We ran r²SCAN on the (100) surface of K4Na2Si6O15 [C2/c] (ending in half a plane of K over O, from the bulk band edges) and found that its ionization energy is 5.26 eV.